First-principles data

Q: What does SG4 give for W3Si2Ge4 [C2, monoclinic]?
A: The mixing energy relative to WSi2 and WGe2 in the P6222 structure is 24.85 meV atom⁻¹.